Computed values

| crystal | symmetry | method | result |
|---|---|---|---|
| NiMnI2 | P3m1 | r²SCAN+rVV10 | largest local moment 4.12 μB; μ0M 0.00 T; E(lowest non-FM order) − E(FM) -1 meV per magnetic atom |
| Nb2Ni6Be9Ga2 | R-3m | DFT (r2SCAN) | largest local moment 0.07 μB; μ0M 0.02 T; magnitude of the spin polarisation P at the Fermi energy 1 % |